First-principles data

Crystal; Case; Method; Remark; Computed band gap [eV]
perovskite SrTiO3 supercell of 4 formula units with 1 Sr replaced by Bi and another 1 by Li; cell relaxed to zero stress, most favorable configuration found, in space group Pm; PBEsol; not checked against measurements; 2.35